Computed values

1. BaMgO2 (Pnma), (001) surface, 12.0 Å film: DFT (PBEsol) surface energy γ 0.8 J m-2